Calculated properties

AcLa<sub>3</sub>Te<sub>2</sub> (space group #107) by isotropic Eliashberg theory in PBEsol -> superconducting temperature by isotropic Eliashberg theory 3.2 K